compound, method, remark, energy of the substitutional B above the most stable state of B there [eV], energy of the interstitial B above the most stable state of B there [eV]
B diffusion in fcc Rh (bulk), r2SCAN, this method missed its lab check, 1.23, 0.00
B diffusion along the Σ3 (112)[1-10] symmetric tilt grain boundary in bcc Mo, r2SCAN, this method missed its lab check, 1.09, 0.00